DFT results

In2BiSbS6 (space group Pmn21), +1.5% biaxial strain in the (100) plane, other dimensions held by PBEsol -> energy difference ΔE with respect to the unstrained lattice 2.348 meV atom⁻¹, average in-plane stress (tensile positive) 1.008 GPa
MgSe₄SiTl₂ (space group I-42m), +2% equibiaxial strain in (001), other strain components zero by PET-OMAD-S (machine-learned potential) -> energy difference ΔE with respect to the unstrained lattice 3.733 meV atom⁻¹, average in-plane stress (tensile positive) 1.106 GPa
Au₂Ge₂ScY (space group P3m1), +1.6% equibiaxial strain in (0001), other strain components zero by PBEsol -> energy difference ΔE with respect to the unstrained lattice 8.936 meV atom⁻¹, average in-plane stress (tensile positive) 4.462 GPa
AlBP₂ (space group P-4m2), +1% equibiaxial strain in (001) by PET-OMAD-S (machine-learned potential) -> energy difference ΔE with respect to the unstrained lattice 1.762 meV atom⁻¹, average in-plane stress (tensile positive) 1.778 GPa
Li3YSc2S3Te3 (space group P31m), +1.6% biaxial strain in the (10-10) plane by PBEsol -> energy difference ΔE with respect to the unstrained lattice 3.128 meV atom⁻¹, average in-plane stress (tensile positive) 1.286 GPa
silver selenogallate (space group P-4m2), uniaxial strain ε = +2.4% along [110] by MS0 -> energy difference ΔE with respect to the unstrained lattice 0.571 meV atom⁻¹, longitudinal stress in uniaxial tension (+) or compression (−) 0.686 GPa
Al₅AsInSb₅ (space group P3m1), -1.5% equibiaxial strain in (11-20) by PBEsol -> energy difference ΔE with respect to the unstrained lattice 4.452 meV atom⁻¹, average in-plane stress (tensile positive) -1.653 GPa
CdHgS₂ (space group C2), +2.4% equibiaxial strain in (010) by PET-MAD-S 1.6 (machine-learned potential) -> energy difference ΔE with respect to the unstrained lattice 5.738 meV atom⁻¹, average in-plane stress (tensile positive) 1.625 GPa
CeO₄Sn (space group P4/mmm), -3% equibiaxial strain in (001) by rVV10+U+SOC -> energy difference ΔE with respect to the unstrained lattice 30.39 meV atom⁻¹, average in-plane stress (tensile positive) -13.22 GPa
aluminum monophosphide (space group P4₂/mnm), -3% equibiaxial strain in (100) by SG4 -> energy difference ΔE with respect to the unstrained lattice 8.344 meV atom⁻¹, average in-plane stress (tensile positive) -2.080 GPa
anticotunnite dilithium oxide, -2.4% equibiaxial strain in (001) by PBEsol -> energy difference ΔE with respect to the unstrained lattice 5.328 meV atom⁻¹, average in-plane stress (tensile positive) -4.888 GPa
Al₃BN₄ (space group P-43m), -0.5% equibiaxial strain in (110) by r²SCAN -> energy difference ΔE with respect to the unstrained lattice 0.790 meV atom⁻¹, average in-plane stress (tensile positive) -2.763 GPa
magnesium boronitride (space group P4/mmm), +1.6% equibiaxial strain in (001) by MACE-MPA-0 (machine-learned potential) -> energy difference ΔE with respect to the unstrained lattice 3.374 meV atom⁻¹, average in-plane stress (tensile positive) 3.048 GPa
AgAl₂LiSe₄ (space group I-42m), [110]–[001] shear strain: +5.4% by PBEsol -> energy difference ΔE with respect to the unstrained lattice 4.110 meV atom⁻¹, σ_shear 1.050 GPa
SrCaBr2 (space group R-3m), +3% uniaxial strain along [1-100], other dimensions held by PET-OMat-S (machine-learned potential) -> energy difference ΔE with respect to the unstrained lattice 2.088 meV atom⁻¹, longitudinal stress in uniaxial tension (+) or compression (−) 0.534 GPa
As₂Cd₂PSbSi₂ (space group C2), uniaxial strain ε = +2% along [010] by mBEEF -> energy difference ΔE with respect to the unstrained lattice 2.006 meV atom⁻¹, longitudinal stress in uniaxial tension (+) or compression (−) 1.395 GPa
CsLa₂O₄Rb (space group P-6m2), +3% equibiaxial strain in (0001) by SevenNet-0 (machine-learned potential) -> energy difference ΔE with respect to the unstrained lattice 18.50 meV atom⁻¹, average in-plane stress (tensile positive) 4.617 GPa
orthorhombic tridymite (silicon(IV) oxide) (space group C222₁), uniaxial strain ε = -2% along [001] by LDA -> energy difference ΔE with respect to the unstrained lattice 1.264 meV atom⁻¹, longitudinal stress in uniaxial tension (+) or compression (−) -0.994 GPa
Al₂AsIn₂P₃ (space group R3m), uniaxial strain ε = +2% along [0001] by GFN1-xTB (tight binding) -> energy difference ΔE with respect to the unstrained lattice 2.501 meV atom⁻¹, longitudinal stress in uniaxial tension (+) or compression (−) 1.755 GPa
C₂Ge₇Sn (space group I-4m2), -1% equibiaxial strain in (100) by r²SCAN -> energy difference ΔE with respect to the unstrained lattice 1.605 meV atom⁻¹, average in-plane stress (tensile positive) -1.235 GPa
AgInSe₄Zn₂ (space group I-42m), -4.5% equibiaxial strain in (001) by PET-OMat-S+D3(BJ) (machine-learned potential) -> energy difference ΔE with respect to the unstrained lattice 17.79 meV atom⁻¹, average in-plane stress (tensile positive) -2.631 GPa
tungsten(IV) telluride (space group R3m), +1.5% equibiaxial strain in (0001) by LDA -> energy difference ΔE with respect to the unstrained lattice 5.304 meV atom⁻¹, average in-plane stress (tensile positive) 2.348 GPa
Li₂Se₄SnTh (space group P2/m), -3% equibiaxial strain in (001) by r²SCAN -> energy difference ΔE with respect to the unstrained lattice 11.26 meV atom⁻¹, average in-plane stress (tensile positive) -2.500 GPa
AsB₂N (space group P-4m2), +1.5% equibiaxial strain in (001) by LDA -> energy difference ΔE with respect to the unstrained lattice 5.654 meV atom⁻¹, average in-plane stress (tensile positive) 6.595 GPa